Simulation summary

formula	method	remark	result
isolated Ru adatom on clean anatase TiO₂(101)	r2SCAN+rVV10	a lower site may have been missed; it lies within the top layers, so is no ordinary adatom	shortest distance to an O atom at the most stable adsorption site 2.02 Å; vertical adatom height in the most favourable adsorption site, referenced to the clean surface's outermost atom -0.10 Å; QTAIM (Bader) charge at the minimum-energy site 0.61 e; abs(ms) of the adatom from Hirshfeld partitioning, lowest-energy adsorption site 0.00 μ_B
adsorbed Pd monomer on clean HfO₂(-111) (monoclinic phase)	r2SCAN+rVV10	-	shortest distance to an O atom at the most stable adsorption site 2.28 Å; vertical adatom height in the most favourable adsorption site, referenced to the clean surface's outermost atom 0.62 Å; QTAIM (Bader) charge at the minimum-energy site 0.06 e; abs(ms) of the adatom from Hirshfeld partitioning, lowest-energy adsorption site 0.00 μ_B
single Ni atom on pristine α-Al₂O₃(0001)	r2SCAN+rVV10	functionals disagree on its spin	shortest distance to an O atom at the most stable adsorption site 2.00 Å; vertical adatom height in the most favourable adsorption site, referenced to the clean surface's outermost atom 1.43 Å; QTAIM (Bader) charge at the minimum-energy site 0.06 e; abs(ms) of the adatom from Hirshfeld partitioning, lowest-energy adsorption site 1.73 μ_B
adsorbed Pt monomer on clean ZrO₂(-111) (monoclinic phase)	r2SCAN+rVV10	-	nearest O neighbor distance in the transition-state geometry of the most favorable hop 2.06 Å; height h at the TS of the most favorable hop, above the top atom of the clean surface 0.86 Å; Bader partial charge at the lowest-barrier hop's transition state -0.01 e; absolute Hirshfeld spin moment of the adatom at the saddle point of the easiest hop 0.00 μ_B